{"compound": "amorphous InGaZnO4 with a low mass density of 5.24 g cm⁻³", "system": "Ga atom (neighbours O at 1.94, 1.95, 2.00 and 2.00 Å; H at 1.69 Å; nearest metal Zn at 2.91 Å; 1.69 Å from the defect) at an O vacancy holding two H (charge +2; as one H on metal and a hydroxyl; the missing O was bonded to 2 Ga and 1 Zn; nearest metals Ga at 1.9 Å, Ga at 1.9 Å, Zn at 2.6 Å, In at 3.6 Å and Ga at 3.8 Å)", "method": "LAK ΔSCF on r²SCAN geometries", "remark": "not checked against measurements; a learned potential made the glass; without the cell's charged background, about 0.2 eV higher per unit of positive charge", "core-level Ga 2p binding-energy shift (relative to its element's mean in the defect-free film) [eV]": 0.48}